First-principles data

Formula; Space group; Functional; Result
NiSi2; Fm-3m; DFT (PBEsol); "second-order elastic constant C44 75.84 GPa; νH 0.352; polycrystalline longitudinal elastic wave velocity vl 6.844 km s⁻¹; transverse sound velocity vt of the polycrystalline aggregate 3.274 km s⁻¹; Debye temperature ΘD from the average sound velocity 465.6 K"
Pd9Al2Ge; P-3m1; DFT (PBEsol); volume per atom 14.3 Å³/atom